Simulation summary

According to hybrid DFT (HSE06), the Pt₃CuAl₂ (110) surface in P4/mmm (8.0 Å thick film) has a calculated band-gap energy of 0.0 eV.

According to SevenNet-0 (machine-learned potential), Ca6Sc2Cu5Au3 in I4mm has a mean atomic volume of 22 Å³/atom.